DFT results

PBEsol gives SnSr$_2$O$_4$ (P4$_2$/ncm) (ε$_{biax}$ = +1.2% in the (001) plane) an electron effective mass m* of 0.39 m_e.